Task: estimate the LDA on rescaled PBEsol geometries result for the (701) face of Ir (space group #225) (off-cut from (100), not reconstructed) (remark: not checked against measurements).
Answer: surface energy per unit area 3.59 J m⁻²

Task: estimate the DFT (r2SCAN) result for a Zn atom (neighbours O at 1.92, 2.00, 2.01 and 2.05 Å; nearest metal Ga at 2.99 Å; 2.05 Å from the defect) at an O vacancy holding one H (charge 0; as H on metal; the missing O was bonded to 1 Ga and 3 Zn; nearest metals Zn at 1.7 Å, Ga at 1.8 Å, Zn at 2.0 Å, In at 3.2 Å and Ga at 3.5 Å) in amorphous In-Ga-Zn-O (In:Ga:Zn = 3:2:1) (remark: a learned potential made the glass; this form is never the stable one in HSE06).
Answer: integrated s spin density within the atom's PAW sphere -0.002 electrons, on-site p spin magnetisation within the PAW radius -0.001 electrons and d spin density integrated over the atom's PAW sphere 0.006 electrons

Q: What does ωB97M-V/SMD//B3LYP-D4 give for the intermediate for Si-O bond breaking in wet etching of SiO2 by aqueous H2PO4⁻ (cluster model Si(OH)2F-OSi(OH)3) (3 further explicit waters, etchant at 1 mol/L, associative path; at this point: adduct)?
A: The Si-O WBO (bond to leaving group) is 0.67, the IAO-derived charge of the silicon center is 1.92 e and the IAO-derived partial atomic charge on the O being displaced is -1.02 e.

Task: estimate the r2SCAN+rVV10 result for aluminum-doped Hf0.5Zr0.5O2 in the polar Pca2_1 phase, Al on 6.25% of cation sites with compensating V_O on 1.56% of O sites ((111)-oriented film at -1% epitaxial strain, biaxial, one Hf15Zr15Al2O63 special quasirandom structure, uniform switching through the t-phase) (remark: not checked against measurements; the tetragonal structure is distorted).
Answer: switching barrier Eb 42.1 meV per formula unit, energy offset of the reversed-polarization state from the starting state, without dopant migration 36.4 meV per formula unit, c-axis spontaneous polarization, half the polarization change on switching 43.2 μC/cm² and projection of the spontaneous electric polarisation onto the film normal 25.6 μC/cm²

Q: What does RPBE//r2SCAN+rVV10 give for the etch step *RuBr + *Br → RuBr2(g) (the Ru is an adatom, and takes Br from the terrace) on Ru(0001) + 1.0 Br nm⁻² (terrace) (lateral cell area of 1.01 nm²) (remark: not checked against measurements; its electronic state is in doubt; the open-shell product is less sure)?
A: The energy of reaction with the products at infinite separation is 3.64 eV.

Q: What does transition-state theory on r2SCAN+rVV10 (no better than guessing on published processes) give for the initial uptake of bis(cyclopentadienyl)dimethylhafnium with no inhibitor on H-passivated Si(100)-2×1 surface (one H per dimer atom) relative to amorphous SiO2 with 4.1 OH groups per nm² (partial pressure of the precursor: 10 Pa) (remark: this method missed its lab check on sticking probabilities; first steps on ideal surfaces, not a film's selectivity; one patch of a glass that a learned potential made; the slab has a lower form; this approach missed its lab check on selectivity)?
A: The common logarithm of the H-terminated Si to SiO2 uptake-rate ratio at T = 150 °C is -12.6, the common logarithm of the H-terminated Si to SiO2 uptake-rate ratio at T = 250 °C is -11.3 and the common logarithm of the H-terminated Si to SiO2 uptake-rate ratio at T = 350 °C is -10.2.

Q: What does ωB97X-D3(BJ) give for the activated complex through which NH3 oxidatively adds to Rh(CH2CHCH2)(CO) in the gas phase to yield RhH(CH2CHCH2)(NH2)(CO) (on the singlet potential energy surface)?
A: The bond-breaking N···H distance is 1.70 angstrom, the N-H Mayer bond order (breaking bond) is 0.36, the incipient Rh–N bond distance is 2.02 angstrom, the Mayer bond order of the incipient Rh···N bond is 0.66, the incipient Rh–H bond distance is 1.54 angstrom and the Mayer bond order of the incipient Rh···H bond is 0.68.

Q: What does hybrid DFT (HSE06) give for interstitial O near the a-Al2O3/a-InGaZnO4 interface (1.5 Å from interface 1 in a-InGaZnO4, bonded to 1 O for q = +2 and to 1 Al + 1 Ga for q = -2) (remark: one site in one model; the defect moves or rebonds away from this site; its depth differs with its charge)?
A: The M_tot (spin) for charge state -2 is 0.00 μB, the nearest-neighbor distance of the O atom, to Al, charge state -2 is 1.723 angstrom and the q_IAO(O), charge state -2 is -0.88 e.

Task: estimate the TASK on r2SCAN geometries result for 3C-SiC (space group F-43m) doped with 1.8×10²¹ cm⁻³ Bi occupying 3.7% of the Si sites (periodic neutral impurities, r2SCAN lattice of the undoped host, spin-orbit coupling neglected) (remark: the same calculation in HSE06 missed its lab check).
Answer: calculated band gap change of the undoped host at the same electron concentration in a jellium background -0.053 eV, optical effective mass m*_opt of the dopant-free host with as many extra electrons and a uniform neutralizing background 0.354 mₑ and unscreened ħω_p (undoped host, same electron count, jellium background) 2.64 eV

Q: What does HSE06 on r2SCAN+rVV10 geometries give for B3-type AlN with cation-site occupancies of 12.5% Ca and 12.5% Zr (unstressed, disorder represented by a single Al36Ca6Zr6N48 quasirandom cell) (remark: not checked against measurements)?
A: The ΔE vs. wurtzite (B4) is 82.1 meV per formula unit.

Q: What does r2SCAN+rVV10 give for rock salt ZnO with uncompensated vacancies on 4.17% of the O sites (fully relaxed Zn48O46 supercell)?
A: The cell volume divided by the number of cation sites is 19.17 Å3.

Task: estimate the rev-vdW-DF2 result for AlH(EtCp) adsorbed on Al/Co-terminated CoAl(110) (remark: this method missed its lab check; some starts fell apart, so it may be short-lived).
Answer: formation energy referenced to solid Al and gas-phase CH4 and H2 4.50 eV

Q: What does r2SCAN+rVV10//rev-vdW-DF2 give for the reaction cyclo[CCHCHCHCHCH]* → CHCHCHCHCHC* on Si-terminated tetragonal MoSi2(112) (remark: not checked against measurements)?
A: The reaction energy relative to isolated adsorbed species, without coadsorbate interactions is 0.70 eV.

Q: What does rev-vdW-DF2 give for the reaction CuH* + H* → Cu* + H2* on Al-terminated θ-CuAl2(001) (remark: the saddle is only one stage's, and another may be higher; DFT didn't follow the whole path)?
A: The r(Cu···H) of the scissile bond in the transition structure is 1.53 angstrom, the transition-state H–H distance for the bond being formed is 1.29 angstrom, the absolute value of the transition-state imaginary frequency, frozen slab is 1132 cm⁻¹, the net Bader charge of the adsorbate at the transition state is -1.11 e and the ΔZPE‡ (forward) is -0.05 eV.

Q: What does DFT (r2SCAN) give for LuAg4 (space group I4/m) (r2SCAN structure)?
A: The a-axis ρ₀λ figure of merit in the constant-mean-free-path approximation is 16.5 ×10⁻¹⁶ Ω m², the product of bulk resistivity and electron mean free path for current along c, with constant mean free path is 14.3 ×10⁻¹⁶ Ω m² and the ρλ (constant λ, from direction-averaged σ) is 15.7 ×10⁻¹⁶ Ω m².

Q: What does CCSD(T)//PBE0-D3(BJ) give for the gas-phase reaction Hf(CF3)(OMe)3 → Hf(CF3)(OMe)2 + OMe (remark: not checked against measurements; a species has a lower, rearranged form)?
A: The reaction enthalpy for bond cleavage at 298 K is 535.0 kJ/mol.